DFT results

Calculations on B3AlNAs3 (Amm2) with HSE06 yield a calculated VBM–CBM gap of 0.65 eV.
With PBEsol, we obtain for a (110)-oriented surface of AgNiSr3 (C2/m) (12.0 Å film) a specific surface energy of 0.63 J m-2.